With ωB97M-V/SMD//B3LYP-D4, we obtain for the first transition state in the aqueous cleavage of the Sc-N bond of ScCl2(H2O)-NHSc(OH)2(H2O) (a cluster model of ScN) by HF2⁻ (3 further explicit waters, etchant at 1 mol/L, a path on which the metal first binds the new group; at this point: Sc-F forms) a Sc-N Wiberg bond order (bond to the leaving group) of 0.45, an intrinsic atomic orbital charge on the central Sc of 1.19 e, an intrinsic atomic orbital charge on the leaving N of -1.01 e and a Sc-F Wiberg bond order (forming bond) of 0.13.